Computed values

mBEEF predicts that intermetallic RuPt2RhAl2 [P-4m2] has a formation energy of -0.2 eV/atom.